Mn2Pd3 (101) [I4/mmm, No. 139], 9.0 Å film / BLYP (remark: not the ground state) / average DOS within approximately ±0.2 eV of the Fermi level 0.466 states/eV per atom / spin polarisation of the electronic states near the Fermi level -32.04 % / highest spin magnetic moment among all atomic sites 4.340 μ_B
Fe2PtNi (100) [I-4m2, No. 119], 5.5 Å film / HSE06 / average DOS within approximately ±0.2 eV of the Fermi level 0.229 states/eV per atom / spin polarisation of the electronic states near the Fermi level 0.19 % / highest spin magnetic moment among all atomic sites 3.432 μ_B
TiCuAl2 [R-3m, No. 166] / EAM (force field) / minimum optical phonon frequency ω_min at the Γ point (imaginary modes negative) 37.87 cm⁻¹
Fe3RhCo2 (110) [P4/mmm, No. 123], 8.1 Å film / PBEsol / specific surface energy 2.50 J/m^2
YCu4 (001) [I4/mmm, No. 139], 8.9 Å film / BEEF-vdW / work function Φ 3.64 eV
Zn6GeO8 [Fm-3m, No. 225] / PBEsol / formation energy per atom -1.48 eV per atom
TiSnPtSe6 [P312, No. 149] / LDA (remark: doubtful: it includes the strain energy of another functional's geometry) / formation energy per atom -0.53 eV per atom
HfPt4S4Se6 [Cm, No. 8], nanosheet, 1 layer / r²SCAN+D3(BJ) / IP 5.52 eV
Sr2Pb [Pnma], (001) surface, 15.1 Å film / HSE06 (remark: doubtful: the gap is so narrow that the bands may be crossed or inverted) / calculated lowest direct band-gap energy E_dir 0.121 eV
Pb6STe5 [C2/m, No. 12] / LDA (remark: doubtful: it includes the strain energy of another functional's geometry) / formation energy per atom -0.39 eV per atom
Pd3AuCu4Sn4 [I4mm, No. 107] / PBEsol / cell volume per atom 16.8 Å^3/atom
HfU3N4 [Pm-3m, No. 221] / r2SCAN / net magnetization 0.44 Bohr magnetons per atom
ordered Hg0.25Zn0.75Te [R3m, No. 160], Al_Zn defect (site 3 of 3), 8.33% Al / r2SCAN / unit-cell parameter a 4.410 angstrom / c lattice constant 43.58 angstrom / avg. dopant–NN distance (4 neighbors) 2.678 angstrom / ΔV_atom/V_atom 1.237 %
Sc2S2Se [Immm], (100) surface, 11.1 Å film / HSE06 / calculated lowest direct band-gap energy E_dir 2.177 eV
Ag3Al5 (010) [Cm, No. 8], 4.4 Å film / HSE06 / calculated band gap E_g 0.00 eV
CsHS [I4/m], (101) surface, 18.0 Å film / HSE06 / EA 0.92 eV
CsKPdH2 (110) [I4mm, No. 107], 9.0 Å film / r2SCAN / IP 3.02 eV
Mn2GaGe [I4mm], (100) surface, 5.4 Å film / PBEsol (remark: doubtful) / average nearest-neighbor distance 2.399 angstrom / slab thickness between the outermost nuclei 4.337 angstrom / minimum distance between any two atoms 2.301 angstrom
HgHI [P1] / rMGGAC / electron band mass 0.51 m_e
Ta2Co6B [Fm-3m] / PBEsol / average DOS within approximately ±0.2 eV of the Fermi level 0.654 states/eV per atom / spin polarisation of the electronic states near the Fermi level -29.55 % / VRH shear modulus G 121.8 GPa / aggregate Young's modulus Y (VRH) 318.6 GPa / elastic stiffness constant C11 424.4 GPa / elastic stiffness constant C12 202.4 GPa
Sr2IrCuO6 [I4/m], Mn substituting for Cu, 1 in 5 / r2SCAN (remark: not the ground state) / average DOS within approximately ±0.4 eV of the Fermi level 0.194 states/eV per atom / spin polarisation of the electronic states near the Fermi level -53.81 % / net spin magnetic moment per cell 21.5 μ_B / highest spin magnetic moment among all atomic sites 3.209 μ_B
ordered HfS0.5Te1.5 [C2/m, No. 12], nanosheet, 3 layers / r²SCAN+SOC / average DOS within approximately ±0.2 eV of the Fermi level 0.154 states/eV per atom
Sr2IrNi3Sn4 [P-4m2, No. 115], Pd_Ni defect (4-fold site), 1 in 12 / r2SCAN / unit-cell parameter a 4.463 angstrom / c lattice constant 10.61 angstrom / avg. dopant–NN distance (4 neighbors) 2.714 angstrom / ΔV_atom/V_atom 0.470 %
chalcopyrite CuBS2, As_B defect, 1 in 10 / SevenNet-l3i5+D3(BJ) (machine-learned potential) / substitution energy 1.68 eV
Zr2PbC [P63/mmc], (11-20) surface, 5.1 Å film / r2SCAN / specific surface energy 1.84 J/m^2
Al2SnSe [I-42d] / r²SCAN-L / formation energy per atom -0.29 eV per atom
Ag2TaNbO6 [P4/mmm, No. 123] / RPA@r²SCAN / mixing energy relative to AgTaO3 and AgNbO3 in the Pm-3m structure 1.747 meV per atom
Ga8TeSe6S [P3m1, No. 156], neutral Vac_Se defect (site 2 of 6), 48-atom cell, from the pure elements / PET-OMAD-S+D3(BJ) (machine-learned potential) / formation energy E_f 2.80 eV
MgZnGeO4 [Imma, No. 74] / HSE06 (remark: doubtful: it includes the strain energy of another functional's geometry) / mixing energy relative to Mg2GeO4 and Zn2GeO4 in the Fd-3m structure -3.311 meV per atom
TeSe2 [R-3m, No. 166], nanosheet, 3 layers / HISS / calculated band gap E_g 0.79 eV
FeSi2 [P4/mmm], Nb substituting for Si, 1 in 16 / PBEsol / average DOS within approximately ±0.4 eV of the Fermi level 0.485 states/eV per atom
tetragonal SrHfO3, Mn_Hf defect, 1 in 6 / r2SCAN / net spin magnetic moment per cell 3 μ_B / highest spin magnetic moment among all atomic sites 2.644 μ_B